Calculated properties

Formula  Symmetry  Case  Theory  Remark  Result  experiment
1T-PtSSe  -  nanosheet, 4 layers  LDA  doubtful  DOS near E_F (about ±0.2 eV) 0.165 states/eV per atom  -
strontium hydride  -  (111) surface slab, about 10 Å thick, with Cl for the outermost H  r2SCAN  -  ionization energy 6.74 eV  -
CuPt-ordered In0.5Ga0.5P  R3m, #160  (11-20) surface, 8.1 Å film  PW91  -  theoretical VBM–CBM gap 1.42 eV  bulk In0.5Ga0.5P (CuPt-ordered, R3m): band gap 1.8 eV (298 K, approximate, spontaneously ordered sample)
monoclinic Sc2AlN3  C2/c, #15  (010) surface, 13.9 Å film  vdW-DF-cx  -  theoretical smallest valence-to-conduction band gap at the same k-point 0.719 eV  -
monoclinic NbWSe4  C2/m, #12  nanosheet, 1 layer  LDA  -  work function 5.66 eV  -
tetragonal ordered Sr0.5Ca0.5TiO3  I-42m, #121  -  PBE+U  doubtful: it includes the strain energy of another functional's geometry  ΔH_mix relative to SrTiO3 (I4/mcm) and CaTiO3 (I4/mcm) 5.890 meV/atom  -
CuPt-ordered GaP0.5As0.5  -  (11-20) surface, 6.0 Å film  PBE  -  electron affinity (EA) 4.78 eV  -
rhombohedral BiSbSe3  R3m, #160  nanosheet, 1 layer  rev-vdW-DF2  -  cleaving energy 0.37 J/m²  -